Simulation summary

formula	space group	method	mean atomic volume [Å³ per atom]
CsTmMgS3	Cmcm	r2SCAN+rVV10	27.2
EuWF6	C2/m	r2SCAN+U	20.2
Ba2Pt4AgAs3	P-4m2	r2SCAN	21.3
RbCoAlCl6	C2	r2SCAN+U+rVV10	26.8
Ba4Cd3Tl	I4/mmm	r2SCAN	38.1
CaY2S4	Cmcm	r2SCAN	23.8
La3IO8	Cmcm	r2SCAN	14.3
Mg2Ni6N	Fm-3m	r2SCAN	11.0
Ti10Ge6C	P-31m	r2SCAN	15.1
NiAu4Zn2	I4/mmm	r2SCAN	16.4
AgPtTeO6	C2/c	r2SCAN	12.6
Eu(BF4)2	C2/m	r2SCAN	11.5